Relaxed structures from a DFT study of the reaction InCH3(g) → InCH3* (adsorption of a growth species) on clean InAs(111)B-2×2

They can include metastable forms and reference structures, such as a clean host or a free molecule. Learned potentials proposed many of the starting structures, and made any amorphous part.

A slab (As48CH21In37), relaxed in r2SCAN+rVV10 with the first 45 atoms held:
107
Lattice="14.8993 0 0 7.4496 12.9031 0 0 0 30" pbc="T T F"
H 3.526 0.086 6
H 5.761 1.204 6
H 13.061 3.011 6
H 10.976 4.388 6
H 13.211 5.505 6
H 5.611 7.312 6
H 18.425 8.689 6
H 5.761 9.806 6
H 13.061 11.613 6
As 4.966 0 6.51
As 12.416 4.301 6.51
As 4.966 8.602 6.51
H 12.416 0 7.4
H 1.242 2.151 7.4
H 8.691 2.151 7.4
H 4.966 4.301 7.4
H 8.691 6.452 7.4
H 16.141 6.452 7.4
H 12.416 8.602 7.4
H 8.691 10.753 7.4
H 16.141 10.753 7.4
In 4.966 0 9.15
In 12.416 0 9.15
In 1.242 2.151 9.15
In 8.691 2.151 9.15
In 4.966 4.301 9.15
In 12.416 4.301 9.15
In 8.691 6.452 9.15
In 16.141 6.452 9.15
In 4.966 8.602 9.15
In 12.416 8.602 9.15
In 8.691 10.753 9.15
In 16.141 10.753 9.15
As 0 0 10.028
As 7.45 0 10.028
As 3.725 2.151 10.028
As 11.175 2.151 10.028
As 7.45 4.301 10.028
As 14.899 4.301 10.028
As 3.725 6.452 10.028
As 11.175 6.452 10.028
As 7.45 8.602 10.028
As 14.899 8.602 10.028
As 11.175 10.753 10.028
As 18.624 10.753 10.028
In 3.758 2.187 12.646
In 7.382 4.314 12.634
In 14.835 8.623 12.617
In 22.259 12.881 12.625
In 7.41 0.003 12.693
In 11.228 2.121 12.655
In 14.886 4.321 12.693
In 3.819 6.391 12.668
In 11.219 6.488 12.665
In 7.427 8.609 12.731
In 11.234 10.673 12.668
In 18.707 10.791 12.654
As 17.4 8.592 13.187
As 9.922 12.876 13.188
As 9.928 4.297 13.281
As 17.382 12.894 13.542
As 13.682 2.147 13.605
As 6.191 2.162 13.602
As 2.488 4.3 13.6
As 13.68 6.486 13.604
As 6.246 6.447 13.719
As 9.927 8.581 13.661
As 13.672 10.749 13.664
As 21.112 10.772 13.73
In 17.427 8.586 15.721
In 9.925 12.856 15.722
In 9.95 4.272 15.839
In 17.514 12.896 16.212
In 13.601 2.032 16.26
In 6.052 2.299 16.259
In 2.71 4.296 16.291
In 13.605 6.658 16.262
In 13.55 10.551 16.339
In 6.171 6.226 16.421
In 10.145 8.522 16.38
In 20.995 10.947 16.445
As 8.651 2.179 16.805
As 12.408 4.35 16.819
As 1.329 2.021 16.865
As 16.237 6.561 16.885
As 19.761 8.594 16.948
As 16.215 10.616 16.865
As 8.75 10.838 16.943
As 12.273 12.875 16.894
As 8.811 6.248 17.139
As 12.312 0.155 17.557
As 4.955 4.248 17.617
As 12.445 8.57 17.621
As 1.764 1.266 19.15
As 16.652 9.859 19.15
As 3.922 0.018 19.167
As 8.607 2.771 19.164
As 11.915 4.683 19.176
As 16.65 7.364 19.16
As 18.808 8.611 19.202
As 9.213 11.674 19.198
As 9.445 5.141 19.293
In 11.184 2.124 19.654
H 12.992 0.832 21.234
H 18.938 12.785 21.181
C 11.905 0.883 21.278
H 11.595 1.322 22.226

A slab (As48CH21In37), relaxed in r2SCAN+rVV10 with the first 45 atoms held:
107
Lattice="14.8993 0 0 7.4496 12.9031 0 0 0 30" pbc="T T F"
H 3.526 0.086 6
H 5.761 1.204 6
H 13.061 3.011 6
H 10.976 4.388 6
H 13.211 5.505 6
H 5.611 7.312 6
H 18.425 8.689 6
H 5.761 9.806 6
H 13.061 11.613 6
As 4.966 0 6.51
As 12.416 4.301 6.51
As 4.966 8.602 6.51
H 12.416 0 7.4
H 1.242 2.151 7.4
H 8.691 2.151 7.4
H 4.966 4.301 7.4
H 8.691 6.452 7.4
H 16.141 6.452 7.4
H 12.416 8.602 7.4
H 8.691 10.753 7.4
H 16.141 10.753 7.4
In 4.966 0 9.15
In 12.416 0 9.15
In 1.242 2.151 9.15
In 8.691 2.151 9.15
In 4.966 4.301 9.15
In 12.416 4.301 9.15
In 8.691 6.452 9.15
In 16.141 6.452 9.15
In 4.966 8.602 9.15
In 12.416 8.602 9.15
In 8.691 10.753 9.15
In 16.141 10.753 9.15
As 0 0 10.028
As 7.45 0 10.028
As 3.725 2.151 10.028
As 11.175 2.151 10.028
As 7.45 4.301 10.028
As 14.899 4.301 10.028
As 3.725 6.452 10.028
As 11.175 6.452 10.028
As 7.45 8.602 10.028
As 14.899 8.602 10.028
As 11.175 10.753 10.028
As 18.624 10.753 10.028
In 14.835 0 12.625
In 7.339 4.282 12.636
In 3.797 6.436 12.647
In 11.247 6.468 12.646
In 14.789 8.621 12.636
In 7.439 0 12.73
In 11.223 2.091 12.655
In 3.79 2.177 12.664
In 14.892 4.315 12.694
In 7.442 8.588 12.693
In 11.24 10.726 12.665
In 18.673 10.813 12.655
As 9.908 4.285 13.186
As 17.358 8.619 13.186
As 2.474 0 13.277
As 2.511 4.324 13.537
As 9.961 8.579 13.537
As 13.668 2.154 13.61
As 6.219 10.748 13.609
As 9.955 0 13.67
As 6.212 2.136 13.717
As 6.224 6.447 13.663
As 13.674 6.455 13.663
As 13.661 10.766 13.717
In 9.898 4.273 15.721
In 17.348 8.633 15.721
In 2.453 0.003 15.835
In 2.689 4.358 16.21
In 10.139 8.547 16.209
In 13.582 2.037 16.267
In 6.091 6.257 16.338
In 13.541 6.646 16.338
In 21.035 10.866 16.266
In 10.159 -0.001 16.401
In 6.038 2.298 16.417
In 13.485 10.605 16.417
As 1.292 2.17 16.81
As 8.744 10.735 16.807
As 8.742 2.244 16.94
As 12.261 4.309 16.872
As 8.743 6.319 16.884
As 16.194 6.586 16.883
As 19.711 8.594 16.872
As 16.189 10.66 16.941
As 4.736 0 17.134
As 4.903 4.322 17.614
As 12.352 8.58 17.614
As 20.03 12.901 17.575
As 1.851 1.915 19.164
As 9.23 3.063 19.195
As 11.388 4.31 19.155
As 9.232 5.56 19.159
As 16.682 7.344 19.159
As 18.838 8.594 19.155
As 16.68 9.84 19.195
As 9.299 10.987 19.163
As 3.477 -0.001 19.287
In 0.011 0.001 19.661
H 12.778 0.839 21.138
H 20.345 11.969 21.244
C 13.458 -0.001 21.269
H 13.981 0.09 22.222

A slab (As48CH21In37), relaxed in r2SCAN+rVV10 with the first 45 atoms held:
107
Lattice="14.8993 0 0 7.4496 12.9031 0 0 0 30" pbc="T T F"
H 3.526 0.086 6
H 5.761 1.204 6
H 13.061 3.011 6
H 10.976 4.388 6
H 13.211 5.505 6
H 5.611 7.312 6
H 18.425 8.689 6
H 5.761 9.806 6
H 13.061 11.613 6
As 4.966 0 6.51
As 12.416 4.301 6.51
As 4.966 8.602 6.51
H 12.416 0 7.4
H 1.242 2.151 7.4
H 8.691 2.151 7.4
H 4.966 4.301 7.4
H 8.691 6.452 7.4
H 16.141 6.452 7.4
H 12.416 8.602 7.4
H 8.691 10.753 7.4
H 16.141 10.753 7.4
In 4.966 0 9.15
In 12.416 0 9.15
In 1.242 2.151 9.15
In 8.691 2.151 9.15
In 4.966 4.301 9.15
In 12.416 4.301 9.15
In 8.691 6.452 9.15
In 16.141 6.452 9.15
In 4.966 8.602 9.15
In 12.416 8.602 9.15
In 8.691 10.753 9.15
In 16.141 10.753 9.15
As 0 0 10.028
As 7.45 0 10.028
As 3.725 2.151 10.028
As 11.175 2.151 10.028
As 7.45 4.301 10.028
As 14.899 4.301 10.028
As 3.725 6.452 10.028
As 11.175 6.452 10.028
As 7.45 8.602 10.028
As 14.899 8.602 10.028
As 11.175 10.753 10.028
As 18.624 10.753 10.028
In 7.382 4.289 12.634
In 3.759 6.417 12.646
In 14.81 8.626 12.625
In 22.285 12.883 12.617
In 11.219 2.114 12.665
In 3.819 2.212 12.667
In 14.886 4.282 12.693
In 11.228 6.482 12.655
In 7.41 8.599 12.693
In 11.258 10.715 12.655
In 18.685 10.833 12.668
In 14.876 12.896 12.73
As 2.501 0.011 13.186
As 17.371 8.63 13.187
As 9.928 4.305 13.28
As 9.932 8.611 13.542
As 13.679 2.117 13.606
As 2.488 4.302 13.6
As 6.191 6.44 13.604
As 13.683 6.455 13.605
As 9.927 0.02 13.66
As 6.246 2.155 13.719
As 13.662 10.734 13.731
As 6.223 10.756 13.664
In 2.527 0.019 15.721
In 17.374 8.652 15.721
In 9.948 4.331 15.839
In 10.065 8.612 16.212
In 13.605 1.944 16.264
In 2.711 4.308 16.29
In 6.051 6.304 16.262
In 13.602 6.571 16.259
In 21.001 10.954 16.338
In 10.146 0.079 16.378
In 6.171 2.376 16.42
In 13.543 10.558 16.446
As 12.408 4.254 16.818
As 8.652 6.425 16.808
As 4.861 0.009 16.948
As 1.337 2.043 16.887
As 16.229 6.582 16.864
As 19.721 8.631 16.894
As 16.198 10.668 16.943
As 8.766 10.891 16.864
As 8.812 2.354 17.138
As 12.444 0.03 17.621
As 4.954 4.352 17.617
As 12.312 8.447 17.557
As 16.663 7.339 19.149
As 9.205 11.646 19.149
As 1.753 1.239 19.161
As 11.915 3.919 19.176
As 8.607 5.827 19.166
As 18.82 8.587 19.167
As 16.661 9.833 19.198
As 11.361 12.895 19.202
As 9.446 3.459 19.293
In 11.185 6.476 19.656
H 12.965 7.914 21.135
C 11.901 7.729 21.272
H 11.361 8.675 21.26
H 11.734 7.221 22.222

A slab (As48CH21In37), relaxed in r2SCAN+rVV10 with the first 45 atoms held:
107
Lattice="14.8993 0 0 7.4496 12.9031 0 0 0 30" pbc="T T F"
H 3.526 0.086 6
H 5.761 1.204 6
H 13.061 3.011 6
H 10.976 4.388 6
H 13.211 5.505 6
H 5.611 7.312 6
H 18.425 8.689 6
H 5.761 9.806 6
H 13.061 11.613 6
As 4.966 0 6.51
As 12.416 4.301 6.51
As 4.966 8.602 6.51
H 12.416 0 7.4
H 1.242 2.151 7.4
H 8.691 2.151 7.4
H 4.966 4.301 7.4
H 8.691 6.452 7.4
H 16.141 6.452 7.4
H 12.416 8.602 7.4
H 8.691 10.753 7.4
H 16.141 10.753 7.4
In 4.966 0 9.15
In 12.416 0 9.15
In 1.242 2.151 9.15
In 8.691 2.151 9.15
In 4.966 4.301 9.15
In 12.416 4.301 9.15
In 8.691 6.452 9.15
In 16.141 6.452 9.15
In 4.966 8.602 9.15
In 12.416 8.602 9.15
In 8.691 10.753 9.15
In 16.141 10.753 9.15
As 0 0 10.028
As 7.45 0 10.028
As 3.725 2.151 10.028
As 11.175 2.151 10.028
As 7.45 4.301 10.028
As 14.899 4.301 10.028
As 3.725 6.452 10.028
As 11.175 6.452 10.028
As 7.45 8.602 10.028
As 14.899 8.602 10.028
As 11.175 10.753 10.028
As 18.624 10.753 10.028
In 14.812 0.001 12.625
In 11.242 2.13 12.649
In 7.358 4.307 12.632
In 14.807 8.597 12.632
In 18.692 10.775 12.648
In 7.408 0 12.694
In 3.784 2.207 12.662
In 14.886 4.313 12.707
In 3.793 6.401 12.665
In 11.242 6.504 12.665
In 7.437 8.59 12.706
In 11.233 10.697 12.661
As 2.477 0 13.185
As 9.92 4.313 13.211
As 17.37 8.591 13.208
As 9.939 0 13.493
As 2.488 4.307 13.625
As 9.938 8.597 13.624
As 6.227 10.751 13.648
As 6.217 2.157 13.666
As 13.676 2.152 13.651
As 6.221 6.449 13.691
As 13.671 6.454 13.692
As 13.666 10.746 13.666
In 2.47 0 15.72
In 17.362 8.587 15.748
In 9.912 4.318 15.751
In 10.089 0.001 16.15
In 13.576 2.023 16.325
In 6.086 2.327 16.346
In 2.695 4.324 16.328
In 10.144 8.579 16.329
In 13.535 10.577 16.346
In 21.027 10.88 16.32
In 6.124 6.257 16.382
In 13.572 6.646 16.383
As 8.747 2.215 16.82
As 16.196 10.688 16.819
As 4.816 0 16.904
As 1.313 2.046 16.898
As 12.277 4.301 16.917
As 19.727 8.602 16.913
As 8.762 10.858 16.898
As 8.766 6.326 16.991
As 16.216 6.58 16.991
As 19.812 12.901 17.452
As 4.957 4.29 17.637
As 12.406 8.614 17.638
As 9.274 2.746 19.132
As 16.725 10.153 19.13
As 3.902 0 19.175
As 1.744 1.248 19.17
As 11.349 4.152 19.176
As 9.199 5.386 19.218
As 16.653 7.521 19.219
As 18.803 8.754 19.172
As 9.193 11.656 19.169
In 10.537 0.017 19.753
H 12.86 0.595 21.133
C 11.984 0.007 21.413
H 19.746 11.884 21.612
H 11.541 0.426 22.317

A slab (As48CH21In37), relaxed in r2SCAN+rVV10 with the first 45 atoms held:
107
Lattice="14.8993 0 0 7.4496 12.9031 0 0 0 30" pbc="T T F"
H 3.526 0.086 6
H 5.761 1.204 6
H 13.061 3.011 6
H 10.976 4.388 6
H 13.211 5.505 6
H 5.611 7.312 6
H 18.425 8.689 6
H 5.761 9.806 6
H 13.061 11.613 6
As 4.966 0 6.51
As 12.416 4.301 6.51
As 4.966 8.602 6.51
H 12.416 0 7.4
H 1.242 2.151 7.4
H 8.691 2.151 7.4
H 4.966 4.301 7.4
H 8.691 6.452 7.4
H 16.141 6.452 7.4
H 12.416 8.602 7.4
H 8.691 10.753 7.4
H 16.141 10.753 7.4
In 4.966 0 9.15
In 12.416 0 9.15
In 1.242 2.151 9.15
In 8.691 2.151 9.15
In 4.966 4.301 9.15
In 12.416 4.301 9.15
In 8.691 6.452 9.15
In 16.141 6.452 9.15
In 4.966 8.602 9.15
In 12.416 8.602 9.15
In 8.691 10.753 9.15
In 16.141 10.753 9.15
As 0 0 10.028
As 7.45 0 10.028
As 3.725 2.151 10.028
As 11.175 2.151 10.028
As 7.45 4.301 10.028
As 14.899 4.301 10.028
As 3.725 6.452 10.028
As 11.175 6.452 10.028
As 7.45 8.602 10.028
As 14.899 8.602 10.028
As 11.175 10.753 10.028
As 18.624 10.753 10.028
In 7.357 4.301 12.633
In 14.808 8.611 12.63
In 22.277 12.895 12.621
In 7.418 0.001 12.706
In 11.224 2.113 12.65
In 3.797 2.2 12.662
In 14.886 4.314 12.696
In 3.799 6.405 12.661
In 11.237 6.507 12.662
In 7.436 8.593 12.707
In 11.24 10.701 12.664
In 18.69 10.801 12.656
As 2.488 0 13.204
As 9.921 4.311 13.203
As 17.377 8.603 13.183
As 9.932 0 13.584
As 13.671 2.146 13.589
As 2.493 4.305 13.602
As 9.937 8.604 13.628
As 6.225 2.155 13.689
As 6.227 6.446 13.684
As 13.674 6.462 13.664
As 6.225 10.753 13.651
As 13.668 10.752 13.685
In 2.511 0.005 15.743
In 9.924 4.326 15.741
In 17.389 8.61 15.717
In 13.58 2.016 16.246
In 10.088 0.002 16.273
In 2.699 4.319 16.297
In 13.566 6.649 16.343
In 10.142 8.583 16.333
In 21.03 10.892 16.325
In 6.085 2.321 16.379
In 6.12 6.255 16.371
In 13.536 10.577 16.372
As 1.288 2.066 16.822
As 12.32 4.298 16.831
As 8.762 2.265 16.902
As 16.216 6.576 16.893
As 19.738 8.593 16.902
As 16.201 10.637 16.895
As 8.76 10.871 16.905
As 4.823 -0.001 16.988
As 8.765 6.328 16.978
As 12.412 0.025 17.479
As 4.939 4.301 17.635
As 12.405 8.592 17.636
As 1.518 1.339 19.13
As 11.574 4.131 19.137
As 3.803 0.083 19.219
As 9.341 2.997 19.165
As 9.343 5.481 19.213
As 16.673 7.367 19.166
As 18.831 8.614 19.172
As 16.675 9.863 19.167
As 9.108 11.739 19.168
In 13.38 1.652 19.77
H 20.242 12.268 21.209
C 12.688 0.422 21.462
H 11.635 0.635 21.656
H 13.267 0.636 22.361

A slab (As48CH21In37), relaxed in r2SCAN+rVV10 with the first 45 atoms held:
107
Lattice="14.8993 0 0 7.4496 12.9031 0 0 0 30" pbc="T T F"
H 3.526 0.086 6
H 5.761 1.204 6
H 13.061 3.011 6
H 10.976 4.388 6
H 13.211 5.505 6
H 5.611 7.312 6
H 18.425 8.689 6
H 5.761 9.806 6
H 13.061 11.613 6
As 4.966 0 6.51
As 12.416 4.301 6.51
As 4.966 8.602 6.51
H 12.416 0 7.4
H 1.242 2.151 7.4
H 8.691 2.151 7.4
H 4.966 4.301 7.4
H 8.691 6.452 7.4
H 16.141 6.452 7.4
H 12.416 8.602 7.4
H 8.691 10.753 7.4
H 16.141 10.753 7.4
In 4.966 0 9.15
In 12.416 0 9.15
In 1.242 2.151 9.15
In 8.691 2.151 9.15
In 4.966 4.301 9.15
In 12.416 4.301 9.15
In 8.691 6.452 9.15
In 16.141 6.452 9.15
In 4.966 8.602 9.15
In 12.416 8.602 9.15
In 8.691 10.753 9.15
In 16.141 10.753 9.15
As 0 0 10.028
As 7.45 0 10.028
As 3.725 2.151 10.028
As 11.175 2.151 10.028
As 7.45 4.301 10.028
As 14.899 4.301 10.028
As 3.725 6.452 10.028
As 11.175 6.452 10.028
As 7.45 8.602 10.028
As 14.899 8.602 10.028
As 11.175 10.753 10.028
As 18.624 10.753 10.028
In 14.802 0.001 12.628
In 7.364 4.307 12.628
In 14.813 8.597 12.628
In 7.43 0.001 12.701
In 11.244 2.107 12.658
In 3.785 2.201 12.658
In 14.88 4.301 12.709
In 3.795 6.395 12.659
In 11.245 6.509 12.659
In 7.431 8.602 12.709
In 11.234 10.703 12.658
In 18.694 10.797 12.658
As 2.468 0 13.176
As 9.932 4.31 13.177
As 17.381 8.594 13.177
As 9.943 0 13.585
As 6.22 2.159 13.649
As 2.488 4.302 13.616
As 9.937 8.602 13.616
As 13.67 10.745 13.649
As 13.673 2.147 13.677
As 6.223 6.449 13.678
As 13.673 6.454 13.678
As 6.224 10.756 13.677
In 2.46 0 15.71
In 9.945 4.321 15.711
In 17.393 8.584 15.71
In 10.136 0 16.276
In 6.108 2.325 16.325
In 2.698 4.297 16.314
In 10.147 8.607 16.315
In 13.556 10.575 16.324
In 13.546 1.966 16.359
In 6.105 6.262 16.36
In 13.555 6.64 16.36
In 20.996 10.937 16.359
As 4.839 -0.001 16.826
As 8.757 2.258 16.817
As 16.206 10.646 16.82
As 1.309 2.038 16.909
As 12.283 4.301 16.917
As 8.759 6.338 16.91
As 16.21 6.566 16.909
As 19.732 8.602 16.916
As 8.759 10.867 16.909
As 12.38 -0.001 17.62
As 4.961 4.283 17.622
As 12.411 8.619 17.622
As 4.008 0.001 19.109
As 9.171 2.974 19.103
As 16.624 9.925 19.104
As 1.835 1.247 19.17
As 11.335 4.24 19.176
As 9.182 5.485 19.171
As 16.633 7.416 19.17
As 18.787 8.662 19.175
As 9.284 11.658 19.17
In 7.458 0.005 19.905
C 14.874 12.838 22.116
H 6.845 0.769 22.519
H 14.419 11.905 22.458
H 15.889 12.895 22.518

A slab (As48CH21In37), relaxed in r2SCAN+rVV10 with the first 45 atoms held:
107
Lattice="14.8993 0 0 7.4496 12.9031 0 0 0 30" pbc="T T F"
H 3.526 0.086 6
H 5.761 1.204 6
H 13.061 3.011 6
H 10.976 4.388 6
H 13.211 5.505 6
H 5.611 7.312 6
H 18.425 8.689 6
H 5.761 9.806 6
H 13.061 11.613 6
As 4.966 0 6.51
As 12.416 4.301 6.51
As 4.966 8.602 6.51
H 12.416 0 7.4
H 1.242 2.151 7.4
H 8.691 2.151 7.4
H 4.966 4.301 7.4
H 8.691 6.452 7.4
H 16.141 6.452 7.4
H 12.416 8.602 7.4
H 8.691 10.753 7.4
H 16.141 10.753 7.4
In 4.966 0 9.15
In 12.416 0 9.15
In 1.242 2.151 9.15
In 8.691 2.151 9.15
In 4.966 4.301 9.15
In 12.416 4.301 9.15
In 8.691 6.452 9.15
In 16.141 6.452 9.15
In 4.966 8.602 9.15
In 12.416 8.602 9.15
In 8.691 10.753 9.15
In 16.141 10.753 9.15
As 0 0 10.028
As 7.45 0 10.028
As 3.725 2.151 10.028
As 11.175 2.151 10.028
As 7.45 4.301 10.028
As 14.899 4.301 10.028
As 3.725 6.452 10.028
As 11.175 6.452 10.028
As 7.45 8.602 10.028
As 14.899 8.602 10.028
As 11.175 10.753 10.028
As 18.624 10.753 10.028
In 7.349 4.276 12.635
In 14.89 8.503 12.609
In 11.099 10.707 12.632
In 7.467 0.076 12.653
In 11.215 2.083 12.667
In 3.801 2.19 12.664
In 14.881 4.288 12.703
In 3.746 6.453 12.687
In 11.245 6.508 12.67
In 7.408 8.596 12.704
In 18.659 10.795 12.674
In 22.289 12.892 12.65
As 13.643 10.742 13.133
As 9.923 4.304 13.192
As 2.493 0.019 13.351
As 17.367 8.639 13.439
As 13.656 2.137 13.636
As 2.492 4.299 13.595
As 6.209 6.43 13.631
As 9.903 8.59 13.645
As 6.214 2.138 13.73
As 13.682 6.432 13.702
As 6.208 10.754 13.672
As 17.372 12.891 13.664
In 9.964 4.349 15.727
In 13.972 11.02 15.651
In 10.116 12.854 15.91
In 17.267 8.718 16.025
In 13.558 1.953 16.296
In 2.709 4.304 16.286
In 6.098 6.284 16.29
In 6.114 2.282 16.444
In 13.709 6.564 16.403
In 10.046 8.686 16.358
In 20.974 10.926 16.356
In 17.495 12.885 16.397
As 1.314 2.036 16.852
As 8.778 2.317 16.911
As 12.308 4.318 16.928
As 8.774 6.37 16.92
As 19.757 8.582 16.939
As 12.618 8.912 16.884
As 8.718 10.922 17.018
As 16.291 6.521 17.079
As 12.407 12.841 17.319
As 16.101 10.727 17.389
As 12.383 0.016 17.6
As 4.969 4.32 17.605
In 13.585 10.509 18.736
As 1.446 1.378 19.196
As 9.233 3.092 19.185
As 11.395 4.325 19.198
As 9.234 5.585 19.193
As 19.181 8.234 19.316
As 8.989 11.788 19.311
As 16.963 7.105 19.422
As 3.608 0.247 19.466
As 17.16 9.52 19.663
C 13.703 10.825 20.865
H 14.196 11.779 21.042
H 14.289 10.013 21.293
H 12.696 10.836 21.279

A slab (As48CH21In37), relaxed in r2SCAN+rVV10 with the first 45 atoms held:
107
Lattice="14.8993 0 0 7.4496 12.9031 0 0 0 30" pbc="T T F"
H 3.526 0.086 6
H 5.761 1.204 6
H 13.061 3.011 6
H 10.976 4.388 6
H 13.211 5.505 6
H 5.611 7.312 6
H 18.425 8.689 6
H 5.761 9.806 6
H 13.061 11.613 6
As 4.966 0 6.51
As 12.416 4.301 6.51
As 4.966 8.602 6.51
H 12.416 0 7.4
H 1.242 2.151 7.4
H 8.691 2.151 7.4
H 4.966 4.301 7.4
H 8.691 6.452 7.4
H 16.141 6.452 7.4
H 12.416 8.602 7.4
H 8.691 10.753 7.4
H 16.141 10.753 7.4
In 4.966 0 9.15
In 12.416 0 9.15
In 1.242 2.151 9.15
In 8.691 2.151 9.15
In 4.966 4.301 9.15
In 12.416 4.301 9.15
In 8.691 6.452 9.15
In 16.141 6.452 9.15
In 4.966 8.602 9.15
In 12.416 8.602 9.15
In 8.691 10.753 9.15
In 16.141 10.753 9.15
As 0 0 10.028
As 7.45 0 10.028
As 3.725 2.151 10.028
As 11.175 2.151 10.028
As 7.45 4.301 10.028
As 14.899 4.301 10.028
As 3.725 6.452 10.028
As 11.175 6.452 10.028
As 7.45 8.602 10.028
As 14.899 8.602 10.028
As 11.175 10.753 10.028
As 18.624 10.753 10.028
In 14.802 0.001 12.628
In 7.364 4.307 12.627
In 14.813 8.597 12.627
In 7.429 0 12.702
In 11.245 2.108 12.658
In 3.785 2.201 12.658
In 14.881 4.301 12.709
In 3.796 6.395 12.659
In 11.246 6.51 12.658
In 7.431 8.602 12.709
In 11.234 10.704 12.658
In 18.694 10.797 12.658
As 2.468 0 13.178
As 9.933 4.31 13.175
As 17.382 8.594 13.176
As 9.943 0 13.583
As 6.221 2.159 13.649
As 2.488 4.302 13.616
As 9.938 8.602 13.616
As 13.674 2.147 13.678
As 6.224 6.449 13.678
As 13.673 6.454 13.678
As 13.67 10.744 13.65
As 6.225 10.756 13.677
In 2.464 0.001 15.712
In 9.945 4.32 15.709
In 17.393 8.587 15.71
In 10.139 0 16.273
In 6.108 2.326 16.324
In 2.698 4.297 16.314
In 10.148 8.607 16.314
In 13.556 10.577 16.327
In 13.547 1.967 16.36
In 6.105 6.262 16.36
In 13.556 6.641 16.359
In 20.998 10.936 16.359
As 4.841 0 16.829
As 8.758 2.258 16.817
As 16.206 10.648 16.821
As 1.31 2.038 16.91
As 12.283 4.302 16.917
As 8.76 6.337 16.909
As 16.211 6.567 16.909
As 19.732 8.602 16.916
As 8.761 10.867 16.91
As 12.381 0 17.619
As 4.961 4.283 17.621
As 12.411 8.618 17.622
As 4.011 0.001 19.112
As 9.174 2.978 19.101
As 16.624 9.925 19.104
As 1.835 1.246 19.171
As 11.337 4.242 19.176
As 9.182 5.487 19.17
As 16.633 7.416 19.17
As 18.788 8.661 19.176
As 9.285 11.659 19.172
In 7.467 0.007 19.931
C 7.566 0.027 22.144
H 8.09 0.921 22.492
H 15.551 12.051 22.51
H 6.562 0.025 22.577
